Calculated properties

compound & system & theory & remark & result \\
\hline
the reaction Mo(NH3)(PF3)2* → Mo(PF3)2* + NH3* on Mo/N-terminated β-Mo2N(001) & - & r²SCAN+rVV10//rev-vdW-DF2 & this method puts whole depositions too far uphill; the program warned about an electronic state & reaction energy (each species adsorbed separately) -0.16 eV \\
dissociation of adsorbed C$_6$H$_6$ into adsorbed cyclo[CCHCHCHCHCH] and adsorbed H on Ir(100) & - & RPBE//rev-vdW-DF2 & not checked against measurements & reaction energy (each species adsorbed separately) 0.72 eV \\
the reaction cyclo[CH(O)CH2CH2CHCHCH2CH2CH]* → cod* + O* on Rh(100) & cod: 1,5-cyclooctadiene & RPBE//rev-vdW-DF2 & not checked against measurements & reaction energy (each species adsorbed separately) -0.40 eV \\
the reaction CH3CH(CH3)NCHCH* → CH3CH(CH3)N* + C2H2* on Al-terminated Ni2Al3(10-11) & - & rev-vdW-DF2 & not checked against measurements & reaction energy (each species adsorbed separately) -0.52 eV \\
reaction H2* + I* → HI* + H* on Al/Cu-terminated η2-CuAl(001) (axes b < c < a) & - & rev-vdW-DF2 & not checked against measurements & reaction energy (each species adsorbed separately) 1.37 eV \\
reaction Zr(cyclo[C(CH2)CHCHCHCH])(MeCp)* → Zr(MeCp)* + cyclo[C(CH2)CHCHCHCH]* on Si-terminated ZrSi2(021) (axes c < a < b) & - & r²SCAN+rVV10//rev-vdW-DF2 & this method puts whole depositions too far uphill & reaction energy (each species adsorbed separately) -0.42 eV \\
AlF$_2$–Cl bond-breaking step AlClF$_2$* → AlF$_2$* + Cl* on Al-terminated D023-ZrAl$_3$(110) & - & rev-vdW-DF2 & this method puts whole depositions too far uphill & reaction energy (each species adsorbed separately) 0.16 eV \\
Si(100)-(2×1):F with one F on each dimer atom & etch step (*Si)2CF2 + F(g) → (*Si)CF3 + *Si• (F• breaking the C-Si back bond, from the C side; once the site has reacted with 1 F2; C in place of the reacting Si atom), surface unit cell of 1.18 nm² & RPBE//r²SCAN+rVV10 & not checked against measurements; its electronic state is in doubt & reaction energy (from the separated reactants to the product) -2.43 eV \\